Calculated properties

We ran r2SCAN meta-GGA on the (010) calcium metatantalate surface in Pbcn, orthorhombic (against: InP) (remark: about 0.6 eV less on a face of like energy) and found that its ionization potential (semilocal DFT) is 8.03 eV and its E_vac − E_CBM (semilocal DFT) is 3.14 eV.